- ThCuPO (space group P4/nmm): r2SCAN Im ε$_{inter}$ at ħω = 0.5 eV 6.2, Im ε$_{inter}$ at ħω = 0.75 eV 4.5, Im ε$_{inter}$ at ħω = 1 eV 3.5, Im ε$_{inter}$ at ħω = 1.25 eV 2.9, Im ε$_{inter}$ at ħω = 1.5 eV 2.5, Im ε$_{inter}$ at ħω = 2 eV 10
- ScHfSi2 (space group Amm2): r2SCAN Im ε$_{inter}$ at ħω = 0.5 eV 32, Im ε$_{inter}$ at ħω = 0.75 eV 29, Im ε$_{inter}$ at ħω = 1 eV 24, Im ε$_{inter}$ at ħω = 1.25 eV 23, Im ε$_{inter}$ at ħω = 1.5 eV 20, Im ε$_{inter}$ at ħω = 2 eV 17
- Al$_7$Pd$_2$La$_3$ (space group R$\bar{3}$m): r2SCAN Im ε$_{inter}$ at ħω = 0.5 eV 63, Im ε$_{inter}$ at ħω = 0.75 eV 42, Im ε$_{inter}$ at ħω = 1 eV 36, Im ε$_{inter}$ at ħω = 1.25 eV 28, Im ε$_{inter}$ at ħω = 1.5 eV 25, Im ε$_{inter}$ at ħω = 2 eV 26
- AlFe$_4$Ti$_3$ (space group P4/mmm): r2SCAN Im ε$_{inter}$ at ħω = 3 eV 29, Im ε$_{inter}$ at ħω = 5 eV 12
- Ta$_5$ScC$_5$ (space group C2/m): r2SCAN Im ε$_{inter}$ at ħω = 0.5 eV 49, Im ε$_{inter}$ at ħω = 0.75 eV 35, Im ε$_{inter}$ at ħω = 1 eV 27, Im ε$_{inter}$ at ħω = 1.25 eV 22, Im ε$_{inter}$ at ħω = 1.5 eV 21, Im ε$_{inter}$ at ħω = 2 eV 16
- AlInRh$_4$Fe$_2$ (space group P4/mmm): r2SCAN Im ε$_{inter}$ at ħω = 0.5 eV 17, Im ε$_{inter}$ at ħω = 0.75 eV 18, Im ε$_{inter}$ at ħω = 1 eV 17, Im ε$_{inter}$ at ħω = 1.25 eV 18, Im ε$_{inter}$ at ħω = 1.5 eV 25, Im ε$_{inter}$ at ħω = 2 eV 28
- Sr3Au4Al4 (space group I-43m): r2SCAN Im ε$_{inter}$ at ħω = 3 eV 7.6, Im ε$_{inter}$ at ħω = 5 eV 5.5
- SrMg2RuGa (space group P4/mmm): r2SCAN Im ε$_{inter}$ at ħω = 3 eV 8.8, Im ε$_{inter}$ at ħω = 5 eV 6.1
- Mg$_{23}$Ce$_6$P (space group Fm$\bar{3}$m): r2SCAN Im ε$_{inter}$ at ħω = 0.5 eV 94, Im ε$_{inter}$ at ħω = 0.75 eV 74, Im ε$_{inter}$ at ħω = 1 eV 53, Im ε$_{inter}$ at ħω = 1.25 eV 38, Im ε$_{inter}$ at ħω = 1.5 eV 28, Im ε$_{inter}$ at ħω = 2 eV 16
- GaV$_2$Nb (space group P4/mmm): r2SCAN Im ε$_{inter}$ at ħω = 0.5 eV 23, Im ε$_{inter}$ at ħω = 0.75 eV 41, Im ε$_{inter}$ at ħω = 1 eV 32, Im ε$_{inter}$ at ħω = 1.25 eV 30, Im ε$_{inter}$ at ħω = 1.5 eV 32, Im ε$_{inter}$ at ħω = 2 eV 30
- Y$_4$P$_3$Se (space group I4/mmm): r2SCAN Im ε$_{inter}$ at ħω = 0.5 eV 4.1, Im ε$_{inter}$ at ħω = 0.75 eV 1.0, Im ε$_{inter}$ at ħω = 1 eV 0.36, Im ε$_{inter}$ at ħω = 1.25 eV 0.23, Im ε$_{inter}$ at ħω = 1.5 eV 0.46, Im ε$_{inter}$ at ħω = 2 eV 4.8
- AlCuNiCa (space group R3m): r2SCAN Im ε$_{inter}$ at ħω = 3 eV 6.0, Im ε$_{inter}$ at ħω = 5 eV 4.7
- Al$_9$Ni$_3$Si (space group P6$_3$/mmc): r2SCAN Im ε$_{inter}$ at ħω = 0.5 eV 193, Im ε$_{inter}$ at ħω = 0.75 eV 121, Im ε$_{inter}$ at ħω = 1 eV 69, Im ε$_{inter}$ at ħω = 1.25 eV 49, Im ε$_{inter}$ at ħω = 1.5 eV 40, Im ε$_{inter}$ at ħω = 2 eV 32
- Rh2HfAl (space group Fm-3m): r2SCAN Im ε$_{inter}$ at ħω = 0.5 eV 7.5, Im ε$_{inter}$ at ħω = 0.75 eV 7.5, Im ε$_{inter}$ at ħω = 1 eV 12, Im ε$_{inter}$ at ħω = 1.25 eV 21, Im ε$_{inter}$ at ħω = 1.5 eV 16, Im ε$_{inter}$ at ħω = 2 eV 16
- Ag$_2$Sc$_2$Y (space group Cmcm): r2SCAN Im ε$_{inter}$ at ħω = 3 eV 7.5, Im ε$_{inter}$ at ħω = 5 eV 4.8
- Ti3Ni2IrAl3 (space group P-62m): r2SCAN Im ε$_{inter}$ at ħω = 0.5 eV 33, Im ε$_{inter}$ at ħω = 0.75 eV 28, Im ε$_{inter}$ at ħω = 1 eV 33, Im ε$_{inter}$ at ħω = 1.25 eV 27, Im ε$_{inter}$ at ħω = 1.5 eV 29, Im ε$_{inter}$ at ħω = 2 eV 27